Within PBEsol ΔSCF on r²SCAN+rVV10 geometries, a surface Al atom (bonded to 6 Ru and 3 Al, and to 2 C of the adsorbate; 0.2 Å below the adsorbate-free surface's top heavy atom) beside intact adsorbed RuCp2 on pristine RuAl(110) (areal coverage of 1.00 per square nanometer) (remark: its lab check passed, but had no case like this; partly dissociated, with a bond stretched by over 18%; its calibration, in a metal, may not carry over; at best metastable, as a reacted form is lower) is found to have a BE(Al 2p3/2) relative to the Fermi edge with single-line experimental calibration of 72.03 eV. Within RPBE, a single C adatom on the Nb(100) surface (remark: not checked against measurements) is found to have a ΔE_ads from the free atom (negative = exothermic) of -9.005 eV. the reaction W(C6H6)* + O* → W(cyclo[CCHCHCHCHCH])* + OH* on W(110) was studied in RPBE//rev-vdW-DF2 (remark: an adsorbate's ring lies on the surface, and has nearly left its metal; the barrier may be far too high, as the path may not begin at the reactant's lowest pose), where its reaction barrier referenced to the separately adsorbed reactants equals 1.51 eV. Within LAK on r²SCAN geometries, an In atom (bonded to 6 O at 2.10 to 2.45 Å) in amorphous In-Ga oxide (In:Ga = 2:1) (defect-free, quenched sample 7) (remark: such values missed their lab check, which had only other elements; a learned potential made the glass) is found to have a nuclear quadrupole interaction constant C_Q(¹¹⁵In) of 220 MHz.